Calculated properties

## PbRe2O6 (space group R-3m), In_{Re}, 1 in 6
PBE results
lattice parameter a: 10.61 Å
lattice constant c: 11.37 Å
average nearest-neighbor distance at the 6-coordinate dopant site: 2.150 Å
atomic volume change ΔΩ/Ω_0: 1.598 %

## HfNbAlC (space group P-3m1), B substituting for C (next to 6 Hf), 1 in 8
r2SCAN results
lattice parameter a: 3.198 Å
lattice constant c: 14.15 Å
average nearest-neighbor distance at the 6-coordinate dopant site: 2.273 Å
atomic volume change ΔΩ/Ω_0: 1.000 %

## TiCoGe (space group P31m)
PBE results
lattice parameter a: 6.179 Å
lattice constant c: 3.751 Å

## C15 ScIr2, Lu_{Sc}, 1 in 8
PBE results
lattice parameter a: 7.419 Å
average nearest-neighbor distance at the 16-coordinate dopant site: 3.129 Å
atomic volume change ΔΩ/Ω_0: 0.541 %

## Al7PAs6 (space group Cm), Cd substituting for Al (site 1 of 4), 1 in 14
PBE results
lattice parameter a: 7.011 Å
lattice constant c: 4.038 Å
average nearest-neighbor distance at the 4-coordinate dopant site: 2.593 Å
atomic volume change ΔΩ/Ω_0: 1.431 %

## β-silicon nitride (space group P6_3/m), O_{N} (site 2 of 2), 12.5% O
PBEsol results
lattice parameter a: 7.768 Å
lattice constant c: 2.904 Å
average nearest-neighbor distance at the 3-coordinate dopant site: 1.826 Å
atomic volume change ΔΩ/Ω_0: 2.646 %

## GeSiO4 (space group Cmmm), Cl_{O} (next to 2 Ge and 1 Si), 1 in 16
PBEsol results
lattice parameter a: 6.397 Å
b-axis length: 6.211 Å
lattice constant c: 2.835 Å
average nearest-neighbor distance at the 3-coordinate dopant site: 2.194 Å
atomic volume change ΔΩ/Ω_0: 8.932 %

## Ti2CrN3 (space group P-3m1), Mo_{Ti}, 1 in 8
PBEsol results
lattice parameter a: 2.977 Å
lattice constant c: 7.094 Å
average nearest-neighbor distance at the 6-coordinate dopant site: 2.142 Å
atomic volume change ΔΩ/Ω_0: 0.969 %

## ZrSn3Te8 (space group R-3m)
PBEsol results
lattice parameter a: 8.069 Å
lattice constant c: 19.76 Å

## TiNbAlC (space group P-3m1), Zn_{Al}, 12.5% Zn
PBEsol results
lattice parameter a: 3.065 Å
lattice constant c: 13.76 Å
average nearest-neighbor distance at the 12-coordinate dopant site: 2.964 Å
atomic volume change ΔΩ/Ω_0: 0.012 %

## Ru2PtNi (space group P3m1)
PBEsol results
lattice parameter a: 2.690 Å
lattice constant c: 8.404 Å
calculated density: 14.37 g/cc
avg. NN distance r_NN: 2.556 Å
shortest interatomic distance: 2.517 Å

## CaCu5 (space group P6/mmm), Na_{Ca}, 1 in 6
PBEsol results
lattice parameter a: 5.004 Å
lattice constant c: 3.999 Å
average nearest-neighbor distance at the 18-coordinate dopant site: 3.086 Å
atomic volume change ΔΩ/Ω_0: -0.559 %